Computed values

NaZnH₃ (Pbcm) was studied in DFT (r2SCAN), where its relative mass loss Δm/m0 for the first H₂ release step equals 1.19 %.
Sr₂RuH₆ (Fm3̄m) was studied in DFT (r2SCAN), where its relative mass loss Δm/m0 for the first H₂ release step equals 2.14 %.